First-principles data

When K2Si2O5 (phase not stated) is measured, the density is 2.456 g/cm³ (298 K).
Task: estimate the hybrid DFT (HSE06) result for orthorhombic K2Si2O5 (dipotassium disilicate) (Pbcn).
Answer: computed least direct gap 5.97 eV, density 2.38 g/cm³ and energy above competing phases 24 meV/atom

Task: estimate the hybrid DFT (HSE06) result for InSb3S6 (P21/m).
Answer: computed least direct gap 1.10 eV and computed band gap with spin-orbit coupling 1.01 eV

Task: estimate the hybrid DFT (HSE06) result for rhombohedral B3 Bi1 C3 Pt1 Sc2 (R3).
Answer: computed least direct gap 0.61 eV

Task: estimate the hybrid DFT (HSE06) result for monoclinic Ga1 La1 O6 Sn1 Sr1 (Pc).
Answer: computed least direct gap 4.53 eV, density 6.78 g/cm³ and energy above competing phases 42 meV/atom

Q: What does hybrid DFT (HSE06) give for orthorhombic Ge1 P2 Pt2 S1 (Pca2_1)?
A: The computed least direct gap is 1.50 eV, the density is 9.56 g/cm³ and the energy above competing phases is 27 meV/atom.

As measured, AlSb (F-43m) has a smallest direct gap of 2.27 eV (300 K).
Task: estimate the hybrid DFT (HSE06) result for tetragonal AlSb (aluminium antimonide) (P-42_1m).
Answer: computed least direct gap 1.60 eV

Task: estimate the hybrid DFT (HSE06) result for K2CuVSe2S2 (C2).
Answer: computed least direct gap 2.14 eV

Experiment gives Al2 O7 Si2 (metakaolinite) a density of 2.6 g/cm³ (298 K).
Q: What does hybrid DFT (HSE06) give for monoclinic Al2 O7 Si2 (C2/m)?
A: The computed least direct gap is 7.35 eV, the density is 3.45 g/cm³ and the energy above competing phases is 94 meV/atom.

Q: What does hybrid DFT (HSE06) give for triclinic Ge2 Sn17 (P1)?
A: The computed least direct gap is 0.46 eV.

Task: estimate the hybrid DFT (HSE06) result for hexagonal La1 O6 Sb1 Si1 (P-6c2).
Answer: computed least direct gap 6.09 eV, density 5.66 g/cm³ and energy above competing phases 36 meV/atom

Task: estimate the hybrid DFT (HSE06) result for Cs2CdTe2 (Ibam).
Answer: computed least direct gap 2.87 eV

Task: estimate the r2SCANh result for trigonal Ge1 Mg1 Te2 (P3m1).
Answer: computed least direct gap 2.29 eV and density 4.72 g/cm³